Calculated properties

Ba₂Ti₃O₈ [C2/m], (110)-oriented surface, O-terminated, with O and BaTi beneath, from the bulk band edges by r²SCAN → ionization potential (IP) 5.06 eV
BaMnPF [P4/nmm], (101)-oriented surface, P-terminated, with MnF beneath, from the bulk band edges by r²SCAN → ionization potential (IP) 4.09 eV
wurtzite AlN [P63mc], Hf on Al's site next to interstitial H by PBE0 → binding energy of the complex ((Hf_Al–Hᵢ)•• from Hf_Al• + Hᵢ•, positive if bound) -0.39 eV, binding energy of the complex ((Hf_Al–Hᵢ)× from Hf_Al• + Hᵢ′, positive if bound) 1.31 eV, binding energy of the complex ((Hf_Al–Hᵢ)′ from Hf_Al× + Hᵢ′, positive if bound) 0.81 eV
cubic scandium sesquioxide [Ia3̄], substitutional F on the O site paired with a Sc vacancy by HSE (remark: the host may rearrange around F_O–v_Sc(+2)) → total magnetization for charge state q = +2 2 Bohr magnetons
In2Se5 [Cc], (010) surface, ending in Se over Se and Se by r2SCAN+rVV10 → surface relaxation Δz of the outer Se atoms (relative to the slab center, outward positive) -1.52 Å
Cd₂B₂O₅ (cadmium pyroborate) [P1̄], Cd vacancy, lattice site 2i, frac. coords [0.23, 0.35, 0.09] by r2SCAN with HSE06 band edges (remark: further charges may be stable) → number of unpaired electrons in the +2 charge state 0.00, number of unpaired electrons in the 0 charge state 0.00, number of unpaired electrons in the -1 charge state 1, number of unpaired electrons in the -2 charge state 0.00
zinc blende indium monophosphide [F4̄3m], substitutional Mg on the In site paired with a P vacancy by HSE → (2+/0) defect level above the top of the valence band 0.50 eV, (2+/0) defect level below the bottom of the conduction band 0.85 eV
Y₃Au₃Sb₄ [I4̄3d], (110)-oriented surface, terminated by half a layer of Sb, with YAu beneath by r²SCAN → surface energy σ 0.97 J m⁻²